Calculations on copper on the cobalt site in tetragonal CoAl6 in I4/mmm (1 in every 5 substituted) with MACE-MPA-0 (machine-learned potential) yield a substitutional energy of 0.8 eV.

With r2SCAN meta-GGA, we obtain for In substituting for Sn (site 1 of 2) in BeCdSn2P4 in I-4 (1 in 8) a substitutional energy of 0.3 eV.

Calculations on MoSeTe in P-6m2 with DFT-LDA yield a calculated max. energy gap near E_F of 0.596 eV and a calculated electronic gap between occupied and empty levels of 0.596 eV.

Calculations on the (10-10) surface of CrPtTe4 in P-3m1 (10.3 Å film) with DFT (PBEsol) yield a specific surface energy of 0.8 J m-2.

With r2SCAN meta-GGA, we obtain for tetragonal GeSi2C2Sn in I-4m2 a unit-cell parameter a of 3.494 Å and a c-axis lattice parameter of 15.18 Å.

With r2SCAN meta-GGA, we obtain for the (010) face of orthorhombic sodium bismuth sulfide (NaBiS2) in Fdd2 (8.7 Å thick) an ionization potential (IP) of 4.9 eV.

With HSE06@PBE, we obtain for the wurtzite aluminum nitride (11-20) surface in P63mc (7.8 Å thick) a calculated energy band gap of 3.9 eV. Experiment gives bulk AlN (wurtzite, P63mc) a band gap of 6.2 eV (298 K).

Calculations on palladium on the platinum site (next to 2 Au and 10 Pt) in cubic Pt7Au in Fm-3m (dopant: Pd, 14.3%) with r2SCAN meta-GGA (remark: doubtful) yield a density of states N(E) averaged over approximately E_F ± 0.4 eV of 1.261 states/eV per atom.

With CHGNet 0.3.0 (machine-learned potential), we obtain for the monoclinic ordered Hf0.5Ti0.5O2 (010) surface in Pc (5.0 Å thick) a specific surface energy of 0.6 J m-2.

With PET-OMAD-S (machine-learned potential), we obtain for orthorhombic Si2CGe in Pmn21 an enthalpy of formation of 0.1 eV per atom.

Calculations on hexagonal ordered TiSi0.5Ge0.5 in P-6m2 with BLYP yield a density of states N(E) averaged over approximately E_F ± 0.4 eV of 0.531 states/eV per atom.

Calculations on an atomically thin sheet of rhombohedral AgP2BiSe6 in R-3 (1 monolayer) with DFT-LDA (remark: doubtful) yield an electron affinity (EA) of 4.4 eV.